First-principles data

(2×1)-reconstructed Si0.5Ge0.5(100) with each dimer atom capped by a single H, surface Ge atom (bonded to H, Si and Ge, and to O of the adsorbate; level with the adsorbate-free surface's top heavy atom) beside reacted O3 (split into O (on Si) and O2 (on Ge and Si)), coverage 0.82 per nm²
functional: r2SCAN+rVV10
remark: one random arrangement of the alloy; other products may be lower
bond length Ge-H: 1.54 Å
bond length Ge-Si: 2.38 Å
bond length Ge-Ge: 2.44 Å
bond length Ge-O (to the adsorbate): 1.84 Å

uncovered (111) face of CoSi2 with a terminal silicon–cobalt–silicon trilayer, Ge atom (in GeH2; bonded to 2 H, and to Co and Si of the surface) of reacted GeH4 (split into GeH2 (on Co and Si) and 2 × H (on Si)), coverage 0.91 per nm²
functional: r2SCAN+rVV10
remark: other products may be lower
bond length Ge-H: 1.53 Å
bond length Ge-Co (to the surface): 2.29 Å
bond length Ge-Si (to the surface): 2.53 Å
height above the adsorbate-free surface's top heavy atom: 1.7 Å